- Ni8As (space group I4/mmm), (301) surface: RPBE adsorption energy of O by RPBE 0.175 eV